DFT results

Ti2Ta3Si4 [P21/c]
functional: r2SCAN meta-GGA
colour CIELAB (L*): 76
colour CIELAB (a*): 1
colour CIELAB (b*): 3
colour CIELAB (C*): 3

cobalt platinum oxide (CoPt2O6) [P-31m, no. 162]
functional: r2SCAN+U
sunlight absorbed by an opaque piece: 71 %
daylight through a 10 nm film: 72 %
width of hyperbolic range: 0.00 eV
mean interband ε2 from 800 to 2500 nm: 10

intermetallic Ca4Ag3Au [P4/mmm, no. 123]
functional: r2SCAN meta-GGA
volume: 24.6 Å³ per atom

intermetallic Sr2ScNi9 [R-3m, no. 166]
functional: r2SCAN meta-GGA
site moments (Sr): -0.04 μB
site moments (Sc): -0.13 μB